Q: What does r²SCAN give for SrYF5 in P4/mmm?
A: The ΔE(VB1–VB2) is 0.19 eV.